r2SCAN meta-GGA predicts that As2CuY [I4/mmm, no. 139] has a DOS within ~0.2 eV of EF of 0.186 states/eV per atom. HISS predicts that AlC2Nb4Si [P-6m2, no. 187] has a DOS within ~0.2 eV of EF of 0.255 states/eV per atom. HSE06 hybrid DFT predicts that CuHfZn [P-62m, no. 189] has a DOS within ~0.2 eV of EF of 0.439 states/eV per atom. MS0 gives Au3Pd(10-10) [P63/mmc, no. 194] (9.8 Å thin film) a DOS within ~0.2 eV of EF of 0.326 states/eV per atom.